First-principles data

1. CaCu5 (P6/mmm), at the r2SCAN equilibrium geometry: LAK ballistic conductance per area (across the (0001) plane) 0.920 ×10¹⁵ S/m², ballistic conductance per area (across the (10-10) plane) 0.654 ×10¹⁵ S/m², ballistic conductance per area (across the (11-20) plane) 0.675 ×10¹⁵ S/m², ballistic conductance per area (across the (10-11) plane) 0.873 ×10¹⁵ S/m²
2. Mg2Cu (Fddd), r2SCAN-optimized geometry with lattice parameters a < b < c: r2SCAN ballistic conductance per area (across the (001) plane) 0.477 ×10¹⁵ S/m², ballistic conductance per area (across the (100) plane) 0.590 ×10¹⁵ S/m², ballistic conductance per area (across the (010) plane) 0.533 ×10¹⁵ S/m², ballistic conductance per area (across the (110) plane) 0.568 ×10¹⁵ S/m², ballistic conductance per area (across the (101) plane) 0.584 ×10¹⁵ S/m², ballistic conductance per area (across the (011) plane) 0.518 ×10¹⁵ S/m²
3. ZrPtAl (P-62m), at the r2SCAN equilibrium geometry: LAK ballistic conductance per area (across the (0001) plane) 0.632 ×10¹⁵ S/m², ballistic conductance per area (across the (10-10) plane) 0.292 ×10¹⁵ S/m², ballistic conductance per area (across the (11-20) plane) 0.284 ×10¹⁵ S/m², ballistic conductance per area (across the (10-11) plane) 0.561 ×10¹⁵ S/m²
4. MgNi2P (Pnma), structure relaxed with r2SCAN, axes chosen so that a > b > c: r2SCAN ballistic conductance per area (across the (001) plane) 0.336 ×10¹⁵ S/m², ballistic conductance per area (across the (100) plane) 0.217 ×10¹⁵ S/m², ballistic conductance per area (across the (010) plane) 0.325 ×10¹⁵ S/m², ballistic conductance per area (across the (110) plane) 0.272 ×10¹⁵ S/m², ballistic conductance per area (across the (101) plane) 0.317 ×10¹⁵ S/m², ballistic conductance per area (across the (011) plane) 0.347 ×10¹⁵ S/m²
5. E-phase TiNiSi, crystal structure from r2SCAN, cell edges b, a, c in order of increasing length: r2SCAN ballistic conductance per area (across the (111) plane) 0.0752 ×10¹⁵ S/m²
6. Li2AgAl (F-43m), at the r2SCAN equilibrium geometry: r²SCAN + SOC ballistic conductance per area (across the (001) plane) 0.848 ×10¹⁵ S/m², ballistic conductance per area (across the (110) plane) 0.826 ×10¹⁵ S/m², ballistic conductance per area (across the (111) plane) 0.854 ×10¹⁵ S/m²
7. Ca2Ni3Ge2 (Pmma), r²SCAN geometry, b < c < a setting: PBEsol ballistic conductance per area (across the (111) plane) 0.458 ×10¹⁵ S/m²
8. CsCl-type ScPt, at the r2SCAN equilibrium geometry: PBEsol (remark: the lattice has imaginary phonons at 295 K in one or more functionals) ballistic conductance per area (across the (001) plane) 0.892 ×10¹⁵ S/m², ballistic conductance per area (across the (110) plane) 1.03 ×10¹⁵ S/m², ballistic conductance per area (across the (111) plane) 1.11 ×10¹⁵ S/m²
9. Pb (Fm-3m), r2SCAN structure: PBEsol ballistic conductance per area (across the (001) plane) 0.957 ×10¹⁵ S/m², ballistic conductance per area (across the (110) plane) 0.866 ×10¹⁵ S/m², ballistic conductance per area (across the (111) plane) 0.914 ×10¹⁵ S/m²
10. Ca2Pt2Cd (Immm), r2SCAN-optimized geometry with lattice parameters a < b < c: r²SCAN + SOC ballistic conductance per area (across the (111) plane) 0.507 ×10¹⁵ S/m²
11. YPdSn (Pnma), r2SCAN structure, axes b < a < c: r2SCAN ballistic conductance per area (across the (111) plane) 0.428 ×10¹⁵ S/m²
12. HfOs2 Laves phase, at the r2SCAN equilibrium geometry: LAK ballistic conductance per area (across the (0001) plane) 0.607 ×10¹⁵ S/m², ballistic conductance per area (across the (10-10) plane) 0.392 ×10¹⁵ S/m², ballistic conductance per area (across the (11-20) plane) 0.396 ×10¹⁵ S/m², ballistic conductance per area (across the (10-11) plane) 0.463 ×10¹⁵ S/m²
13. permingeatite (Cu3SbSe4), at the r2SCAN equilibrium geometry: LAK ballistic conductance per area (across the (001) plane) 0.0892 ×10¹⁵ S/m², ballistic conductance per area (across the (100) plane) 0.112 ×10¹⁵ S/m², ballistic conductance per area (across the (110) plane) 0.114 ×10¹⁵ S/m², ballistic conductance per area (across the (101) plane) 0.108 ×10¹⁵ S/m², ballistic conductance per area (across the (111) plane) 0.111 ×10¹⁵ S/m²
14. thiospinel CuIr2S4 (Fd-3m), at the r2SCAN equilibrium geometry: LAK ballistic conductance per area (across the (001) plane) 0.304 ×10¹⁵ S/m², ballistic conductance per area (across the (110) plane) 0.312 ×10¹⁵ S/m², ballistic conductance per area (across the (111) plane) 0.302 ×10¹⁵ S/m²
15. ZrIn2 (I41/amd), r2SCAN structure: r²SCAN + SOC ballistic conductance per area (across the (001) plane) 0.256 ×10¹⁵ S/m², ballistic conductance per area (across the (100) plane) 0.322 ×10¹⁵ S/m², ballistic conductance per area (across the (110) plane) 0.324 ×10¹⁵ S/m², ballistic conductance per area (across the (101) plane) 0.320 ×10¹⁵ S/m², ballistic conductance per area (across the (111) plane) 0.323 ×10¹⁵ S/m²
16. KAu4Sn2 (I-4c2), at the r2SCAN equilibrium geometry: PBEsol ballistic conductance per area (across the (001) plane) 0.488 ×10¹⁵ S/m², ballistic conductance per area (across the (100) plane) 0.343 ×10¹⁵ S/m², ballistic conductance per area (across the (110) plane) 0.348 ×10¹⁵ S/m², ballistic conductance per area (across the (101) plane) 0.446 ×10¹⁵ S/m², ballistic conductance per area (across the (111) plane) 0.423 ×10¹⁵ S/m²